compound	space group	system	theory	remark	result	experimental value
Ge6O	P-31m, no. 162	-	rev-vdW-DF2	-	density ρ 6.034 g/cc; mean nearest-neighbour distance 2.328 Å; lattice constant a 5.527 Å; cell length c 4.700 Å; mean distance between the Ge site and its first-shell neighbors 2.328 Å	-
RbGeBrI2	Cm, no. 8	-	PBEsol	-	density ρ 4.201 g/cc; mean nearest-neighbour distance 2.872 Å; lattice constant a 8.476 Å; lattice parameter b 8.280 Å; cell length c 5.550 Å; β (conventional cell) 93.54 deg	-
Al4TeSeS2	P3m1, no. 156	-	PBE+D3(BJ)	-	density ρ 3.236 g/cc; mean nearest-neighbour distance 2.438 Å; lattice constant a 3.725 Å; cell length c 16.17 Å; ⟨d⟩ from the Al site to its 4 NNs 2.473 Å	-
MgCdZn2Se4	Pm, no. 6	-	PBEsol	-	density ρ 4.897 g/cc; mean nearest-neighbour distance 2.481 Å; lattice constant a 6.700 Å; lattice parameter b 4.101 Å; cell length c 7.199 Å; β (conventional cell) 90.12 deg	-
Ge-IV	-	at a pressure of 8 GPa	PBEsol	-	density ρ 6.378 g/cc; mean nearest-neighbour distance 2.406 Å; min. NN distance for Ge 2.406 Å	Ge (δ, cubic, Ia-3): density 5846 kg/m³ (metastable, decompressed from high pressure)
Cd6As3P	R-3m	-	PBEsol	-	density ρ 6.256 g/cc; mean nearest-neighbour distance 2.675 Å; lattice constant a 8.789 Å; cell length c 11.07 Å; ⟨d⟩ from the P site to its 6 NNs 2.654 Å	-
SnIn2GeO6	R3	-	PBEsol	-	density ρ 6.698 g/cc; mean nearest-neighbour distance 2.004 Å; lattice constant a 5.435 Å; cell length c 15.03 Å; ⟨d⟩ from the Sn site to its 3 NNs 2.228 Å	-
Nb2FePt3	R-3m	-	PBEsol	not the ground state	density ρ 14.86 g/cc; mean nearest-neighbour distance 2.629 Å; lattice constant a 5.180 Å; cell length c 11.93 Å; ⟨d⟩ from the Nb site to its 16 NNs 3.010 Å	-
Ru2Co2PdSi10	R3m, no. 160	-	r2SCAN	-	density ρ 5.575 g/cc; mean nearest-neighbour distance 2.347 Å; lattice constant a 3.804 Å; cell length c 50.42 Å; ⟨d⟩ from the Pd site to its 8 NNs 2.493 Å	-
AlSb2PTe5	P-3m1, no. 164	P-3m1 site ordering, fraction of unlike pairs = 0%	rev-vdW-DF2	-	density ρ 6.080 g/cc; mean nearest-neighbour distance 2.949 Å; lattice constant a 4.252 Å; cell length c 32.78 Å	-
Sr2MoNbO6	P4/mmm, no. 123	-	LDA	-	density ρ 6.179 g/cc; mean nearest-neighbour distance 2.126 Å; lattice constant a 3.951 Å; cell length c 7.919 Å; ⟨d⟩ from the Nb site to its 6 NNs 1.971 Å	-
SiRu	R-3m	-	PBEsol	-	density ρ 8.307 g/cc; mean nearest-neighbour distance 2.487 Å; lattice constant a 2.812 Å; cell length c 11.31 Å; ⟨d⟩ from the Si site to its 12 NNs 2.650 Å	SiRu (cubic): density 8.246 g/cm³
rock-salt ZnS	Fm-3m, no. 225	-	PBEsol	-	density ρ 5.108 g/cc; mean nearest-neighbour distance 2.511 Å; lattice constant a 5.023 Å; ⟨d⟩ from the S site to its 6 NNs 2.511 Å	ZnS (α (hexagonal), P63mc): density 4.09 g/cm³ (theoretical density)
ReSSe	P63mc, no. 186	-	PBE+D3(BJ)	-	density ρ 9.191 g/cc; mean nearest-neighbour distance 2.437 Å; lattice constant a 3.138 Å; cell length c 12.60 Å; ⟨d⟩ from the Re site to its 6 NNs 2.472 Å	-
Pb2ZrTiO6	P4mm, no. 99	P4mm site ordering, fraction of unlike pairs = 67%	PBE	-	density ρ 7.520 g/cc; mean nearest-neighbour distance 2.041 Å	-
WRuN2	P63/mmc, no. 194	-	PBE	-	density ρ 12.76 g/cc; mean nearest-neighbour distance 2.153 Å; lattice constant a 2.889 Å; cell length c 11.26 Å; ⟨d⟩ from the Ru site to its 6 NNs 2.247 Å	-
W	Im-3m, no. 229	(110) in-plane biaxial strain of +0.75%	PBE	-	density ρ 18.78 g/cc; mean nearest-neighbour distance 2.751 Å; distance from tungsten to the closest atom in its first coordination shell 2.751 Å; largest W–ligand distance in the first coordination shell 2.777 Å; (110) out-of-plane strain -0.652 %	unstrained W (A2, Im-3m): density 19.35 g/cm³
LaBiAl2O6	I-42m, no. 121	-	PBE	-	density ρ 7.461 g/cc; mean nearest-neighbour distance 2.037 Å; lattice constant a 5.371 Å; cell length c 7.683 Å; ⟨d⟩ from the Bi site to its 4 NNs 2.475 Å	-
Nb3Sn	P63/mmc	-	PBEsol	-	density ρ 9.001 g/cc; mean nearest-neighbour distance 2.840 Å; lattice constant a 5.887 Å; cell length c 4.886 Å; ⟨d⟩ from the Nb site to its 12 NNs 2.953 Å	Nb3Sn (Pm-3n): density 8.91 g/cm³ (x-ray lattice parameters)
LiNbF3	P63/mmc	-	PBEsol	-	density ρ 2.998 g/cc; mean nearest-neighbour distance 1.871 Å; lattice constant a 5.634 Å; cell length c 6.322 Å; ⟨d⟩ from the Nb site to its 6 NNs 2.145 Å	-
BaFe2Te3	Cmcm	-	LDA	-	density ρ 6.708 g/cc; mean nearest-neighbour distance 2.643 Å; lattice constant a 9.416 Å; lattice parameter b 12.30 Å; cell length c 5.404 Å; mean distance between the Te site and its first-shell neighbors 2.523 Å	-
Zn6SSe2Te3	P3m1, no. 156	-	r2SCAN	-	density ρ 5.334 g/cc; mean nearest-neighbour distance 2.486 Å; lattice constant a 4.139 Å; cell length c 20.25 Å; ⟨d⟩ from the Zn site to its 4 NNs 2.536 Å	-
AlGa5N6	P31m, no. 157	-	PBE	-	density ρ 5.498 g/cc; mean nearest-neighbour distance 1.940 Å; lattice constant a 5.547 Å; cell length c 5.210 Å; ⟨d⟩ from the Ga site to its 4 NNs 1.970 Å	-
MgCoO2	P3m1	-	PBE	not the ground state	density ρ 3.987 g/cc; mean nearest-neighbour distance 1.979 Å; lattice constant a 3.268 Å; cell length c 5.190 Å; ⟨d⟩ from the Co site to its 4 NNs 1.990 Å	-